Computed values

LuAgSn(11-20) slab in P6_3mc, 9.2-Å-thick slab by SOGGA → work function 3.95 eV
Sn5Ge2Si9 in P1 by HSE06 → calculated widest gap near the Fermi level 0.235 eV, calculated gap between filled and empty levels 0.235 eV
HfTa4Si3 in I4/mcm by r²SCAN → energy of formation -0.57 eV/atom
AgCdAlTe3 in Cm, (010) surface, 4.4 Å film by HSE06 → electron affinity 3.00 eV